Simulation summary

| compound | system | method | remark | free-surface segregation energy from a substitutional site in bulk Mo (negative if bound) (solute at its most stable site on either fracture surface) [eV] |
|---|---|---|---|---|
| calcium solute at the Σ3[1$\bar{1}$0](111) symmetrical tilt grain boundary in body-centered cubic molybdenum | areal solute density 1/0.69 nm⁻² | r²SCAN | not checked against measurements | -4.53 |